With PBE, we obtain for a C_N center (site 4 of 6) in trigonal InAl5N6 in P3m1 (dopant: C, 16.7%) (remark: doubtful) a net spin magnetisation per cell of 0.284 Bohr magnetons and a highest spin magnetic moment among all atomic sites of 0.150 Bohr magnetons.